compound & space group & case & theory & surface energy [J/m^2] \\
\hline
monoclinic HgRb2H4 & P2_1/m & (101) face & r²SCAN & 0.1 \\